Calculated properties

* WMoTe2S2 (space group P-6m2), at 300 K: r2SCAN+rVV10 frequency below which heat is carried (50%) 83 cm-1, frequency below which heat is carried (90%) 126 cm-1
* YSiTe3 (space group P-31m), at 600 K: r2SCAN+rVV10 frequency below which heat is carried (50%) 32 cm-1, frequency below which heat is carried (90%) 66 cm-1
* CoMnAlO4 (space group P4122), at 300 K: r2SCAN+U frequency below which heat is carried (50%) 84 cm-1, frequency below which heat is carried (90%) 147 cm-1
* GeP (space group R3m), at 300 K: r2SCAN+rVV10 frequency below which heat is carried (50%) 79 cm-1, frequency below which heat is carried (90%) 141 cm-1